Computed values

tetragonal BaSrIrO₄ (I4mm), +2.4% biaxial strain in the (001) plane by DFT-PBEsol → strain perpendicular to the (001) plane -1.322 %
tetragonal Ga₂S₂Te (I4₁md), +0.8% biaxial strain in the (001) plane by DFT-PBEsol → strain perpendicular to the (001) plane -0.407 %
tetragonal BaPbSr₂Hf₄O₁₂ (I4/mmm), -0.5% biaxial strain in the (001) plane by DFT-r2SCAN → strain perpendicular to the (001) plane 0.247 %
TeO2 (P43212), +0.8% biaxial strain in the (001) plane by DFT-PBE → strain perpendicular to the (001) plane -0.231 %
WO3 (P4/nmm), -3% biaxial strain in the (001) plane by DFT-PBEsol → strain perpendicular to the (001) plane 3.413 %
tetragonal PtS (P4₂/mmc), +1% biaxial strain in the (001) plane by DFT-PBEsol → strain perpendicular to the (001) plane -0.841 %
tetragonal KCuH₃ (I4/mcm), -1.5% biaxial strain in the (001) plane by DFT-PBE → strain perpendicular to the (001) plane 0.445 %
tetragonal Cr₂ZrCN₂ (I4mm), -2.4% biaxial strain in the (001) plane by DFT-r2SCAN → strain perpendicular to the (001) plane 1.046 %
tetragonal Na₂MgZnAs₂ (P4̄m2), +2% biaxial strain in the (001) plane by DFT-PBEsol → strain perpendicular to the (001) plane -1.183 %
tetragonal In₄P₂AsSb (P4̄m2), -0.75% biaxial strain in the (001) plane by DFT-PBEsol → strain perpendicular to the (001) plane 0.824 %
tetragonal KCuVN₂ (P4̄m2), -1% biaxial strain in the (001) plane by DFT-PBEsol → strain perpendicular to the (001) plane 0.456 %
tetragonal ordered Ga₀.₇₅Al₀.₂₅As (P4̄m2), +2% biaxial strain in the (001) plane by DFT-PBEsol → strain perpendicular to the (001) plane -1.955 %
tetragonal ordered Hf₀.₅Ti₀.₅O₂ (I4̄m2), -0.75% biaxial strain in the (001) plane by DFT-PBE → strain perpendicular to the (001) plane 1.014 %
In2BAlN4 (I-4), -2% biaxial strain in the (001) plane by DFT-PBEsol → strain perpendicular to the (001) plane 2.405 %
tetragonal MnFePd₃Ni₃ (P4̄m2), +1% biaxial strain in the (001) plane by DFT-PBEsol → strain perpendicular to the (001) plane -1.156 %
KLaHfSnO6 (P4mm), +3.6% biaxial strain in the (001) plane by DFT-PBEsol → strain perpendicular to the (001) plane -1.772 %